We ran TM on MgCo2AsP (Fmm2) (I4mm order) and found that its density of states within about 0.4 eV of the Fermi level is 0.622 states/eV per atom.